First-principles data

Q: What does PET-OMAD-S (machine-learned potential) give for trigonal Ti₃CN₂ (space group P3̄m1, No. 164)?
A: The ΔHf is -1.66 eV per atom.